{"compound": "Hf4AuZnC2", "space_group": "P-6m2", "method": "r2SCAN", "B_0 [GPa]": 148}